Computed values

Compound, Space group, Case, Functional, Remark, Result
zinc-blende MnTe, -, -, PBEsol, -, orbital magnetic moment μ_L of the most magnetic species 0.031 Bohr magnetons
MnRhNiAl, "Pmmm, no. 47", -, PBEsol, -, orbital magnetic moment μ_L of the most magnetic species 0.016 Bohr magnetons
VMnCoNi, Pmmm, -, r2SCAN, doubtful: it relaxed to a cell whose proportions differ from the given one's by over 8%, orbital magnetic moment μ_L of the most magnetic species 0.015 Bohr magnetons; polycrystalline Poisson's ratio ν (Hill average) 0.273; longitudinal sound speed in the polycrystalline material 5.821 km/s; polycrystalline transverse sound velocity 3.254 km/s; Θ_D (elastic) 473.4 K
Fe9Co2Pt, P4/mmm, -, LDA, -, orbital magnetic moment μ_L of the most magnetic species 0.060 Bohr magnetons; polycrystalline Poisson's ratio ν (Hill average) 0.315; longitudinal sound speed in the polycrystalline material 5.921 km/s; polycrystalline transverse sound velocity 3.077 km/s; Θ_D (elastic) 460.1 K
WMn₂GaB₄, "Pmmm, no. 47", -, r2SCAN, doubtful, orbital magnetic moment μ_L of the most magnetic species 0.010 Bohr magnetons
MnCo2Ge, Fm-3m, -, PBEsol, -, orbital magnetic moment μ_L of the most magnetic species 0.015 Bohr magnetons
CrPd₂Ag, "P4/mmm, no. 123", at 8 gigapascals, rVV10, -, orbital magnetic moment μ_L of the most magnetic species 0.015 Bohr magnetons
TaMn₂Ga, "P4/mmm, no. 123", "+3.6% biaxial strain parallel to (001), zero out-of-plane strain", LDA, -, orbital magnetic moment μ_L of the most magnetic species 0.061 Bohr magnetons; strain-induced change in total energy 47.65 meV atom⁻¹; mean in-plane stress σ_∥ (positive = tensile) 15.87 GPa
CoNi₄, "I4/m, no. 87", -, LDA, -, orbital magnetic moment μ_L of the most magnetic species 0.065 Bohr magnetons; polycrystalline Poisson's ratio ν (Hill average) 0.292; longitudinal sound speed in the polycrystalline material 6.606 km/s; polycrystalline transverse sound velocity 3.577 km/s; Θ_D (elastic) 551.1 K
NbCo₃, "I4/mmm, no. 139", at 4.5 gigapascals, PBEsol, -, orbital magnetic moment μ_L of the most magnetic species 0.031 Bohr magnetons
CrVNbN₃, "I4mm, no. 107", at the lattice parameters of CrTiNbN₃, r2SCAN, doubtful, orbital magnetic moment μ_L of the most magnetic species -0.023 Bohr magnetons
FeNi₃, "I4/mmm, no. 139", -, PBEsol, -, orbital magnetic moment μ_L of the most magnetic species 0.057 Bohr magnetons